Relaxed structures from a DFT study of interstitial H near the interface of HfO2 on GaN(0001)

They can include metastable forms and reference structures, such as a clean host or a free molecule. Learned potentials proposed many of the starting structures, and made any amorphous part.

A periodic cell (Ga75H5Hf36N75O73, net moment 1 μB), relaxed in r2SCAN:
264
Lattice="11.4785 0 0 -0.4415 11.47 0 0.3635 -0.1144 23.3649" pbc="T T T"
N 8.989 2.649 0.037
N 6.728 0.435 0.079
N 5.82 3.372 0.08
N 4.926 6.392 0.141
N 1.863 7.071 0.13
N 10.254 7.913 0.09
N 1.004 10.278 0.094
N 0.584 1.611 0.172
N 2.639 3.948 0.182
N 7.009 8.65 0.202
N 4.189 9.368 0.214
N 11.085 4.82 0.288
N 8.044 5.655 0.261
N 9.342 10.956 0.31
N 3.698 0.979 0.387
Ga 4.425 4.568 0.731
Ga 0.583 8.446 0.694
Ga 8.813 9.116 0.722
Ga 8.494 0.879 0.751
Ga 10.762 2.915 0.778
Ga 7.571 3.808 0.778
Ga 1.459 5.322 0.849
Ga 9.827 6.189 0.85
Ga 5.857 10.093 0.84
Ga 2.816 10.605 0.763
Ga 5.414 1.639 0.891
Ga 2.277 2.204 0.908
Ga 6.646 6.882 0.948
Ga 3.572 7.629 0.876
Ga -0.326 11.408 0.983
N 8.492 0.794 2.729
N 7.605 3.837 2.748
N 4.481 4.589 2.737
N 0.532 8.413 2.706
N 8.901 9.16 2.721
N 5.402 1.558 2.82
N 2.288 2.266 2.85
N 10.705 3.041 2.751
N 1.41 5.344 2.802
N 9.803 6.125 2.783
N 3.605 7.641 2.817
N 5.85 9.996 2.8
N 2.746 10.68 2.761
N 6.694 6.875 2.854
N -0.358 11.438 2.879
Ga 6.74 0.293 3.428
Ga 3.629 0.989 3.416
Ga 8.934 2.561 3.4
Ga 5.827 3.352 3.405
Ga 2.736 4.066 3.42
Ga 11.124 4.829 3.411
Ga 8.043 5.608 3.436
Ga 4.912 6.353 3.432
Ga 1.828 7.139 3.416
Ga 10.247 7.925 3.389
Ga 7.151 8.686 3.416
Ga 4.08 9.436 3.405
Ga 0.999 10.16 3.427
Ga 9.325 10.939 3.406
Ga 0.521 1.774 3.459
N 6.725 0.258 5.372
N 3.621 1.004 5.368
N 0.51 1.782 5.401
N 8.923 2.547 5.367
N 5.829 3.328 5.359
N 2.728 4.079 5.379
N 11.111 4.838 5.375
N 8.033 5.611 5.386
N 4.93 6.373 5.382
N 1.832 7.136 5.378
N 10.233 7.906 5.359
N 7.15 8.666 5.373
N 4.066 9.423 5.366
N 0.967 10.179 5.383
N 9.34 10.946 5.363
Ga 11.549 -0.013 5.999
Ga 8.483 0.759 6.016
Ga 5.392 1.529 5.974
Ga 2.291 2.283 5.987
Ga 10.677 3.064 6.039
Ga 7.597 3.822 6.001
Ga 4.497 4.59 5.999
Ga 1.397 5.35 6.013
Ga 9.8 6.125 6.017
Ga 6.697 6.889 6.014
Ga 3.602 7.648 6.007
Ga 0.509 8.402 6.027
Ga 8.908 9.171 6.028
Ga 5.827 9.94 6.003
Ga 2.738 10.69 6.001
N 5.396 1.512 7.915
N 2.287 2.285 7.934
N 4.5 4.588 7.943
N 2.726 10.691 7.949
N 11.545 0.001 7.955
N 8.48 0.742 7.97
N 10.681 3.066 8.013
N 7.599 3.816 7.953
N 1.39 5.349 7.983
N 9.788 6.12 7.983
N 6.688 6.891 7.977
N 3.589 7.642 7.969
N 0.493 8.398 7.985
N 8.904 9.174 7.988
N 5.815 9.929 7.954
Ga 3.629 1.016 8.537
Ga 5.819 3.292 8.54
Ga 6.704 0.234 8.588
Ga 0.54 1.767 8.604
Ga 8.902 2.521 8.593
Ga 2.738 4.064 8.553
Ga 8.014 5.61 8.593
Ga 4.915 6.372 8.603
Ga 1.828 7.137 8.615
Ga 7.137 8.68 8.641
Ga 4.055 9.426 8.598
Ga 0.948 10.198 8.57
Ga 9.362 10.946 8.649
Ga 11.105 4.864 8.651
Ga 10.203 7.898 8.659
N 6.706 0.219 10.534
N 3.647 1.022 10.46
N 5.819 3.274 10.466
N 2.766 4.051 10.492
N 7.983 5.601 10.544
N 0.936 10.208 10.506
N 0.565 1.778 10.581
N 8.895 2.498 10.562
N 4.88 6.371 10.569
N 1.799 7.131 10.599
N 10.186 7.893 10.622
N 7.12 8.696 10.595
N 4.034 9.431 10.553
N 9.379 10.95 10.615
N 11.106 4.873 10.667
Ga 2.373 2.279 11.132
Ga 10.672 3.043 11.087
Ga 7.553 3.797 11.068
Ga 4.528 4.543 11.131
Ga 1.472 5.293 11.149
Ga 6.67 6.91 11.146
Ga 0.469 8.461 11.135
Ga 2.71 10.731 11.079
Ga 8.444 0.687 11.184
Ga 5.4 1.51 11.155
Ga 3.565 7.672 11.197
Ga 11.581 -0.01 11.263
Ga 9.7 6.133 11.321
Ga 5.773 9.959 11.271
Ga 8.879 9.176 11.36
O 10.58 2.814 12.938
O 7.512 3.687 12.937
H 8.851 9.263 12.91
O 2.49 11.04 12.859
O 5.367 1.302 12.956
O 2.504 2.384 13.021
O 4.799 4.239 12.956
O 2.069 5.284 12.961
O 6.406 6.916 12.985
O 0.618 8.636 13.012
O 0.323 0.085 13.135
O 8.296 0.627 13.109
O 9.232 6.231 13.096
O 3.373 7.893 13.079
O 5.628 9.951 13.129
Hf 8.807 2.48 13.938
Hf 1.523 7.051 13.906
Hf 0.684 1.946 13.983
Hf 3.913 0.849 14.144
Hf 6.44 5.121 14.086
Hf 5.131 8.06 14.167
Hf 1.228 10.213 14.339
Hf 3.354 4.365 14.365
O 4.693 6.065 14.609
Hf 6.873 11.097 14.637
O 11.425 6.005 14.7
Hf 9.412 6.181 15.037
O 6.811 9.014 14.963
O 8.942 4.104 15.097
O 1.865 0.822 15.162
O 1.461 3.443 15.161
O 3.085 10.467 15.152
O 10.455 1.835 15.371
O 3.964 2.545 15.441
O 5.561 0.422 15.527
O 2.402 5.926 15.458
O 1.469 8.291 15.497
O 7.755 1.717 15.558
O 7.414 6.329 15.58
O 6 4.111 15.764
O 11.32 10.157 15.804
O 8.542 10.718 15.852
O 4.304 8.416 16.101
O 9.674 7.941 16.245
Hf 0.682 4.949 16.339
Hf 7.816 8.848 16.646
Hf 10.685 0.177 16.657
Hf 5.963 2.243 16.715
Hf 4.203 10.435 16.836
O 9.969 5.248 16.885
Hf 2.501 2.183 17.012
Hf 9.324 3.126 16.967
Hf 2.987 7.207 16.977
O 6.241 10.202 17.11
Hf -0.014 8.612 17.189
O 2.386 4.283 17.349
O 4.573 5.845 17.28
Hf 6.595 5.465 17.419
O 0.821 1.159 17.548
O 7.48 3.466 17.607
O 11.393 3.556 17.579
O 0.659 6.599 17.551
O 3.537 0.512 17.66
O 6.869 7.507 17.892
O 1.993 8.93 17.889
O 9.789 1.393 18.057
O 4.406 2.867 18.084
O 10.616 10.208 18.213
O 6.048 0.916 18.341
O 8.169 9.599 18.661
Hf 3.682 4.768 18.819
Hf 10.384 5.646 18.849
O 4.405 9.798 18.805
O 8.398 5.797 18.864
O 3.157 6.864 19.036
Hf 11.571 2.246 19.165
O 5.791 4.898 19.237
O 10.291 7.647 19.161
Hf 6.334 10.582 19.157
O 2.224 2.456 19.291
O 9.966 3.646 19.511
Hf 4.203 1.208 19.606
Hf 7.892 7.62 19.681
Hf 2.853 8.95 19.721
Hf 9.604 10.533 19.949
O 1.767 4.959 20.05
O 2.318 10.773 20.318
O 8.283 0.182 20.42
O 11.311 0.668 20.423
O 6.388 8.914 20.42
O 5.619 0.051 20.726
O 5.446 2.521 20.69
O 1.244 7.818 20.766
O 3.98 4.734 21.039
O 8.986 8.808 21.015
Hf 6.08 4.451 21.119
O 10.228 5.795 21.104
O 7.847 3.345 21.183
O 6.911 6.465 21.179
O 3.935 7.928 21.208
O 11.171 9.889 21.184
O 0.215 3.097 21.261
Hf 2.553 6.41 21.311
Hf 10.774 7.888 21.296
O 2.924 1.507 21.429
Hf 2.21 3.431 21.417
Hf 6.971 1.319 21.478
Hf 9.802 3.833 21.498
Hf 1.442 -0.013 21.628
Hf 5.758 8.02 22.059
H 8.281 5.791 22.64
H 3.994 0.979 22.735
H 0.224 4.882 22.673
H 9.814 10.836 22.664

A periodic cell (Ga75H5Hf36N75O73, charge +1), relaxed in r2SCAN:
264
Lattice="11.4785 0 0 -0.4415 11.47 0 0.3635 -0.1144 23.3649" pbc="T T T"
N 6.733 0.496 0.054
N 0.636 1.793 0.127
N 8.951 2.733 0.071
N 5.774 3.504 0.096
N 10.284 7.952 0.063
N 1.014 10.353 0.076
N 2.603 4.099 0.198
N 4.889 6.489 0.176
N 1.892 7.138 0.25
N 7.037 8.713 0.188
N 4.186 9.438 0.19
N 3.677 1.091 0.314
N 11.08 4.904 0.331
N 8.033 5.722 0.273
N 9.366 11.05 0.262
Ga 0.57 8.527 0.708
Ga 8.859 9.181 0.677
Ga 2.824 10.699 0.738
Ga 8.498 0.952 0.755
Ga 5.411 1.732 0.838
Ga 10.731 3.019 0.791
Ga 7.541 3.89 0.806
Ga 4.402 4.679 0.787
Ga 5.866 10.151 0.829
Ga 0.147 0.075 0.909
Ga 2.298 2.322 0.948
Ga 9.813 6.258 0.871
Ga 1.404 5.399 0.982
Ga 6.658 6.948 0.962
Ga 3.598 7.739 0.959
N 8.493 0.853 2.718
N 0.532 8.485 2.712
N 8.913 9.226 2.689
N 2.755 10.755 2.732
N 0.094 0.055 2.816
N 5.401 1.622 2.775
N 10.7 3.107 2.761
N 7.595 3.901 2.763
N 4.471 4.664 2.768
N 9.795 6.191 2.801
N 5.852 10.056 2.781
N 2.3 2.344 2.862
N 1.398 5.414 2.885
N 6.692 6.941 2.859
N 3.61 7.719 2.869
Ga 6.738 0.355 3.41
Ga 3.641 1.053 3.413
Ga 8.928 2.618 3.403
Ga 5.82 3.407 3.41
Ga 11.1 4.889 3.449
Ga 10.245 7.992 3.394
Ga 7.165 8.755 3.406
Ga 4.086 9.518 3.421
Ga 0.997 10.242 3.404
Ga 9.341 11.002 3.377
Ga 0.52 1.841 3.458
Ga 2.738 4.135 3.469
Ga 8.037 5.67 3.452
Ga 4.919 6.424 3.464
Ga 1.824 7.222 3.453
N 9.349 10.991 5.338
N 6.727 0.302 5.353
N 3.626 1.049 5.358
N 0.513 1.827 5.394
N 8.924 2.589 5.363
N 5.828 3.367 5.357
N 2.731 4.124 5.407
N 11.106 4.88 5.397
N 8.031 5.655 5.394
N 4.935 6.419 5.4
N 1.833 7.187 5.4
N 10.233 7.952 5.358
N 7.155 8.714 5.362
N 4.07 9.476 5.37
N 0.97 10.231 5.362
Ga 11.551 0.031 5.993
Ga 8.486 0.797 6.003
Ga 5.397 1.566 5.973
Ga 2.294 2.32 5.992
Ga 10.677 3.1 6.045
Ga 7.599 3.86 6.001
Ga 4.505 4.633 6.011
Ga 1.395 5.396 6.027
Ga 9.796 6.171 6.027
Ga 6.703 6.938 6.023
Ga 3.607 7.696 6.018
Ga 0.507 8.454 6.026
Ga 8.911 9.219 6.022
Ga 5.835 9.985 6.002
Ga 2.738 10.735 5.999
N 11.547 0.024 7.947
N 5.402 1.529 7.909
N 2.291 2.302 7.932
N 7.605 3.834 7.948
N 4.509 4.611 7.946
N 2.729 10.711 7.942
N 8.483 0.761 7.957
N 10.685 3.084 8.014
N 1.393 5.37 7.989
N 9.789 6.143 7.985
N 6.694 6.917 7.979
N 3.595 7.666 7.973
N 0.494 8.422 7.98
N 8.904 9.199 7.98
N 5.822 9.95 7.95
Ga 3.635 1.034 8.531
Ga 5.826 3.309 8.532
Ga 2.746 4.081 8.544
Ga 6.711 0.251 8.585
Ga 0.545 1.785 8.603
Ga 8.905 2.536 8.588
Ga 11.105 4.883 8.647
Ga 8.014 5.629 8.59
Ga 4.923 6.394 8.605
Ga 1.831 7.159 8.609
Ga 7.141 8.701 8.649
Ga 4.062 9.447 8.597
Ga 0.95 10.219 8.56
Ga 9.364 10.966 8.641
Ga 10.203 7.922 8.652
N 6.713 0.214 10.531
N 3.656 1.019 10.451
N 5.827 3.273 10.453
N 2.78 4.047 10.478
N 7.984 5.598 10.536
N 0.941 10.206 10.491
N 0.572 1.777 10.583
N 8.901 2.492 10.56
N 4.889 6.373 10.569
N 1.805 7.128 10.59
N 10.186 7.896 10.612
N 7.123 8.694 10.605
N 4.042 9.431 10.552
N 9.381 10.949 10.608
N 11.109 4.872 10.66
Ga 5.409 1.511 11.138
Ga 2.386 2.277 11.117
Ga 10.677 3.043 11.081
Ga 7.558 3.794 11.055
Ga 4.54 4.544 11.118
Ga 1.48 5.284 11.121
Ga 0.472 8.456 11.114
Ga 2.713 10.729 11.058
Ga 11.585 -0.02 11.243
Ga 8.446 0.679 11.184
Ga 6.679 6.904 11.155
Ga 3.571 7.67 11.187
Ga 9.702 6.133 11.299
Ga 5.777 9.957 11.284
Ga 8.885 9.176 11.36
O 2.494 11.002 12.843
O 5.386 1.275 12.935
O 10.586 2.786 12.935
O 7.511 3.636 12.919
O 4.827 4.204 12.939
O 2.085 5.232 12.927
H 8.864 9.265 12.911
O 2.524 2.347 13.007
O 6.409 6.853 12.996
O 0.623 8.596 12.988
O 0.331 0.027 13.121
O 8.299 0.583 13.12
O 9.211 6.219 13.067
O 3.382 7.841 13.075
O 5.634 9.917 13.146
Hf 0.693 1.877 13.935
Hf 8.812 2.438 13.914
Hf 1.52 6.993 13.868
Hf 3.96 0.765 14.114
Hf 6.458 5.061 14.097
Hf 5.124 7.987 14.175
Hf 3.358 4.298 14.319
Hf 1.239 10.142 14.316
O 11.415 5.926 14.636
O 4.709 5.991 14.623
Hf 6.906 11.004 14.652
O 6.832 8.934 14.947
Hf 9.409 6.156 15
O 1.476 3.354 15.121
O 8.88 4.077 15.064
O 3.105 10.377 15.118
O 1.9 0.781 15.157
O 10.471 1.789 15.351
O 4.026 2.464 15.405
O 2.399 5.848 15.395
O 5.586 0.333 15.527
O 1.446 8.229 15.454
O 7.77 1.684 15.584
O 7.414 6.318 15.628
O 6.006 4.05 15.787
O -0.11 10.142 15.803
O 8.575 10.641 15.88
O 4.289 8.29 16.109
O 9.702 7.891 16.231
Hf 0.668 4.855 16.265
Hf 7.804 8.695 16.647
Hf 10.694 0.131 16.655
Hf 6.001 2.16 16.694
O 9.955 5.231 16.811
Hf 4.2 10.294 16.808
Hf 2.533 2.077 16.883
Hf 9.292 3.072 16.93
Hf 2.964 7.023 16.987
O 6.262 10.118 17.073
Hf 0.031 8.534 17.152
O 2.407 4.163 17.252
O 4.55 5.734 17.32
Hf 6.569 5.405 17.435
O 0.75 6.502 17.428
O 0.879 1.213 17.633
O 7.469 3.407 17.623
O 11.311 3.571 17.585
O 3.535 0.372 17.656
O 6.783 7.454 17.948
O 2.066 8.81 17.851
O 9.783 1.369 18.019
O 4.263 2.656 18.164
O 10.661 10.156 18.175
O 6.124 0.861 18.353
O 8.22 9.463 18.632
Hf 3.652 4.576 18.836
Hf 10.345 5.579 18.763
O 8.385 5.795 18.766
O 4.455 9.737 18.803
O 2.972 6.586 19.087
O 10.622 7.564 19.097
Hf 6.408 10.475 19.098
Hf 11.502 2.293 19.203
O 5.741 4.721 19.249
O 1.858 3.264 19.532
O 9.891 3.653 19.501
Hf 4.308 0.942 19.593
Hf 2.887 8.789 19.688
Hf 7.846 7.516 19.753
Hf 9.671 10.412 19.907
O 11.401 0.559 20.321
O 2.443 10.646 20.299
O 8.363 0.079 20.379
O 6.467 8.896 20.454
O 5.709 -0.094 20.708
O 5.413 2.362 20.77
O 1.457 7.89 20.944
O 9.095 8.646 20.934
O 3.811 4.641 21.009
O 9.981 5.83 21.044
O 2.8 1.489 21.113
O 4.068 7.863 21.094
O 11.224 9.779 21.128
O 7.777 3.256 21.165
Hf 5.974 4.297 21.157
O 6.82 6.386 21.188
Hf 10.918 7.739 21.235
O 11.428 2.923 21.325
O 1.204 5.238 21.34
Hf 7.046 1.21 21.417
Hf 9.683 3.865 21.496
Hf 1.047 11.318 21.501
Hf 1.941 3.315 21.589
Hf 2.721 6.413 21.613
Hf 5.789 8.041 22.091
H 8.274 5.849 22.649
H 9.795 10.966 22.611
H 3.983 1.089 22.664
H 0.208 4.99 22.71

A periodic cell (Ga75H5Hf36N75O73, charge -1), relaxed in r2SCAN:
264
Lattice="11.4785 0 0 -0.4415 11.47 0 0.3635 -0.1144 23.3649" pbc="T T T"
N 8.975 2.61 0.037
N 6.728 0.424 0.088
N 5.843 3.345 0.082
N 4.926 6.386 0.146
N 10.251 7.912 0.097
N 1.001 10.286 0.098
N 0.584 1.603 0.179
N 2.727 3.87 0.216
N 10.924 4.762 0.21
N 1.888 7.155 0.153
N 7.01 8.647 0.213
N 4.206 9.368 0.223
N 8.012 5.654 0.269
N 9.341 10.945 0.324
N 3.706 0.944 0.391
Ga 1.476 5.305 0.571
Ga 4.454 4.549 0.744
Ga 0.582 8.457 0.704
Ga 8.811 9.108 0.732
Ga 8.488 0.861 0.759
Ga 10.75 2.892 0.779
Ga 7.583 3.793 0.778
Ga 9.806 6.182 0.839
Ga 5.864 10.093 0.846
Ga 2.815 10.582 0.762
Ga 5.412 1.624 0.896
Ga 2.29 2.168 0.917
Ga 3.583 7.635 0.894
Ga 6.636 6.881 0.954
Ga -0.327 11.402 0.988
N 8.49 0.782 2.741
N 4.494 4.582 2.746
N 1.402 5.332 2.685
N 0.525 8.412 2.714
N 8.897 9.153 2.732
N 5.401 1.548 2.828
N 10.7 3.024 2.752
N 7.607 3.827 2.754
N 9.798 6.121 2.776
N 3.613 7.632 2.832
N 5.849 9.989 2.811
N 2.746 10.668 2.768
N 2.285 2.245 2.86
N 6.695 6.869 2.863
N -0.36 11.428 2.886
Ga 6.738 0.284 3.434
Ga 3.628 0.978 3.42
Ga 8.934 2.553 3.402
Ga 5.828 3.342 3.408
Ga 2.715 4.073 3.361
Ga 11.145 4.826 3.357
Ga 8.045 5.599 3.433
Ga 4.915 6.344 3.437
Ga 1.818 7.101 3.362
Ga 10.245 7.915 3.387
Ga 7.149 8.678 3.421
Ga 4.078 9.426 3.411
Ga 0.999 10.15 3.431
Ga 9.324 10.93 3.41
Ga 0.518 1.764 3.459
N 2.723 4.076 5.349
N 11.113 4.831 5.348
N 6.724 0.25 5.381
N 3.621 0.997 5.374
N 0.507 1.774 5.404
N 8.921 2.54 5.371
N 5.829 3.319 5.365
N 8.033 5.603 5.387
N 4.931 6.365 5.388
N 1.829 7.122 5.351
N 10.23 7.898 5.36
N 7.149 8.659 5.382
N 4.064 9.417 5.374
N 0.967 10.172 5.389
N 9.339 10.938 5.37
Ga 11.549 -0.02 6.001
Ga 8.483 0.753 6.018
Ga 5.391 1.521 5.977
Ga 2.291 2.285 5.972
Ga 10.678 3.064 6.027
Ga 7.595 3.816 6.001
Ga 4.487 4.581 5.987
Ga 1.396 5.342 5.993
Ga 9.804 6.113 6.005
Ga 6.697 6.88 6.016
Ga 3.594 7.636 5.995
Ga 0.512 8.388 6.014
Ga 8.909 9.162 6.029
Ga 5.825 9.932 6.007
Ga 2.737 10.683 6.003
N 5.395 1.506 7.919
N 2.287 2.282 7.926
N 4.496 4.581 7.936
N 11.543 -0.005 7.958
N 8.479 0.736 7.973
N 10.679 3.063 8.007
N 7.597 3.811 7.955
N 1.389 5.343 7.973
N 9.788 6.112 7.977
N 6.688 6.885 7.981
N 3.586 7.636 7.964
N 0.494 8.391 7.979
N 8.904 9.168 7.991
N 5.814 9.924 7.959
N 2.724 10.685 7.952
Ga 3.625 1.012 8.535
Ga 5.815 3.289 8.539
Ga 2.735 4.06 8.549
Ga 6.702 0.229 8.592
Ga 0.539 1.764 8.597
Ga 8.902 2.517 8.591
Ga 11.106 4.86 8.646
Ga 8.015 5.605 8.592
Ga 4.912 6.365 8.598
Ga 1.826 7.129 8.61
Ga 7.136 8.674 8.643
Ga 4.052 9.418 8.598
Ga 0.946 10.191 8.568
Ga 10.205 7.89 8.654
Ga 9.361 10.941 8.651
N 6.704 0.216 10.538
N 3.643 1.017 10.459
N 5.816 3.272 10.466
N 2.764 4.047 10.489
N 7.984 5.597 10.545
N 0.934 10.204 10.505
N 0.563 1.774 10.574
N 8.893 2.494 10.56
N 4.879 6.366 10.567
N 1.798 7.127 10.596
N 10.186 7.887 10.619
N 7.119 8.692 10.596
N 4.033 9.427 10.553
N 9.376 10.946 10.618
N 11.107 4.869 10.665
Ga 2.369 2.274 11.131
Ga 10.671 3.039 11.085
Ga 7.551 3.793 11.069
Ga 4.524 4.54 11.135
Ga 6.669 6.906 11.146
Ga 0.469 8.457 11.135
Ga 2.707 10.727 11.084
Ga 8.442 0.684 11.191
Ga 5.395 1.506 11.156
Ga 1.473 5.29 11.153
Ga 3.564 7.668 11.199
Ga 11.58 -0.012 11.264
Ga 9.7 6.129 11.325
Ga 5.772 9.956 11.275
Ga 8.879 9.17 11.36
O 10.576 2.812 12.934
O 7.513 3.686 12.937
H 8.857 9.253 12.909
O 2.489 11.034 12.863
O 5.356 1.302 12.956
O 2.5 2.375 13.017
O 4.797 4.24 12.959
O 2.075 5.288 12.96
O 6.41 6.918 12.984
O 0.616 8.636 13.011
O 0.32 0.087 13.133
O 8.292 0.628 13.113
O 9.237 6.231 13.1
O 3.377 7.894 13.079
O 5.627 9.948 13.13
Hf 8.807 2.48 13.948
Hf 1.523 7.053 13.908
Hf 0.681 1.952 13.987
Hf 6.445 5.122 14.09
Hf 3.904 0.854 14.151
Hf 5.136 8.066 14.17
Hf 1.222 10.214 14.349
Hf 3.36 4.372 14.382
O 4.699 6.072 14.608
O 11.427 6.008 14.703
Hf 6.873 11.106 14.656
Hf 9.416 6.184 15.045
O 6.814 9.02 14.971
O 1.459 3.461 15.141
O 8.938 4.108 15.099
O 1.854 0.824 15.163
O 3.076 10.479 15.163
O 10.451 1.839 15.369
O 3.953 2.549 15.447
O 5.553 0.433 15.529
O 2.407 5.937 15.457
O 1.472 8.298 15.493
O 7.75 1.717 15.558
O 7.416 6.328 15.579
O 5.991 4.114 15.761
O 11.313 10.156 15.811
O 8.544 10.729 15.855
O 4.307 8.43 16.096
O 9.67 7.943 16.248
Hf 0.688 4.952 16.348
Hf 10.696 0.187 16.673
Hf 5.957 2.252 16.73
Hf 7.819 8.866 16.658
Hf 4.202 10.445 16.845
O 9.985 5.245 16.888
Hf 2.494 2.187 17.035
Hf 9.332 3.134 16.975
Hf 2.985 7.223 16.977
O 6.241 10.224 17.11
Hf -0.019 8.618 17.212
O 2.398 4.292 17.341
O 4.576 5.86 17.274
Hf 6.591 5.482 17.422
O 11.412 3.523 17.543
O 0.825 1.143 17.556
O 7.482 3.482 17.603
O 0.663 6.609 17.551
O 3.55 0.527 17.668
O 6.857 7.529 17.89
O 1.992 8.947 17.887
O 9.784 1.408 18.06
O 4.414 2.885 18.095
O 10.606 10.22 18.218
O 6.059 0.934 18.347
O 8.16 9.619 18.669
Hf 3.683 4.791 18.827
O 8.389 5.829 18.842
O 4.408 9.811 18.811
Hf 10.369 5.682 18.858
O 3.163 6.887 19.02
O 10.3 7.689 19.141
Hf 11.581 2.271 19.18
O 5.795 4.918 19.241
Hf 6.33 10.607 19.172
O 2.23 2.443 19.27
O 10.004 3.692 19.517
Hf 4.197 1.234 19.63
Hf 7.876 7.642 19.69
Hf 2.857 8.953 19.732
O 1.803 4.956 20.017
Hf 9.603 10.547 19.96
O 2.319 10.777 20.326
O 8.289 0.2 20.434
O 11.32 0.67 20.406
O 6.381 8.932 20.432
O 5.631 0.081 20.738
O 5.467 2.543 20.691
O 1.226 7.832 20.749
O 8.978 8.816 21.016
Hf 6.094 4.472 21.124
O 3.992 4.762 21.05
O 10.195 5.841 21.075
O 0.229 3.077 21.242
O 7.879 3.386 21.197
O 6.908 6.483 21.175
O 3.926 7.946 21.219
O 11.156 9.908 21.207
Hf 2.509 6.417 21.328
Hf 10.767 7.902 21.31
O 2.927 1.518 21.437
Hf 6.989 1.354 21.499
Hf 2.225 3.492 21.453
Hf 9.854 3.863 21.545
Hf 1.447 0.014 21.633
Hf 5.74 8.025 22.067
H 8.252 5.782 22.645
H 3.999 0.956 22.741
H 0.297 4.875 22.674
H 9.819 10.821 22.678
